Computed values

Al3Si [C2/m], no spin; r2SCAN; mass density 2.58 g/cc; cohesive energy 3.77 eV/atom; N(EF) 0.308 per eV per atom
zinc tetraphosphide [P2_1/c]; LAK; mass density 3.27 g/cc; energy above the convex hull of competing phases 68 meV per atom
lithium iridium oxide Li4IrO4 [P2/c]; r2SCAN; E_form -1.59 eV/atom
copper gold selenide CuAuSe [Pnma]; r²SCAN+rVV10; V/N 19.0 A^3/atom
gallium vanadium sulfide Ga2V2S5 [R3m]; HSE06; calculated minimum vertical gap between the valence and conduction bands 1.63 eV
neodymium copper oxide Nd4Cu5O11 [C2/m]; r²SCAN+U; V/N 12.7 A^3/atom
tin vanadium oxide SnV3O8 [P1]; classical Monte Carlo in a field (on HSE06's couplings and r²SCAN+U's moments); peak isothermal entropy change per unit volume in a 5 T field 33 mJ/(cm³ K); maximum magnetic entropy change for a field change of 5 T 6.2 J/(kg K)
Sr3Co2O5Br2 [Ccce]; derived from the RPA on the spins' coupling (on r²SCAN+U's orbitals); RPA stabilization energy of the lowest antiferro- or ferrimagnetic order over FM 226 meV per magnetic atom